DFT results

We ran DFT-r2SCAN on interstitial Mn in tetragonal perovskite BTO (remark: the perfect host is probably unstable at 0 K) and found that its distance from the Mn atom to its nearest neighbour, O (charge +2) is 1.89 Å.